Computed values

With r2SCAN+rVV10, we obtain for an isolated slab with 12 metal-atom layers built from bulk ferroelectric Pca21 Hf0.5Zr0.5O2 in the (011) orientation (bulk P ∥ c, alternating Hf/Zr planes, unpassivated, faces labeled by P as cut) (remark: not checked against measurements; the film left that phase as it relaxed, and what it became depends on the search) a mean bond length in cation layer 7 (counted from the polarization's positive face) of 2.123 Å, a mean bond length in cation layer 8 (counted from the polarization's positive face) of 2.120 Å, a mean bond length in cation layer 9 (counted from the polarization's positive face) of 2.126 Å, a mean bond length in cation layer 10 (counted from the polarization's positive face) of 2.115 Å, a mean bond length in cation layer 11 (counted from the polarization's positive face) of 2.136 Å and a mean bond length in cation layer 12 (counted from the polarization's positive face) of 2.110 Å.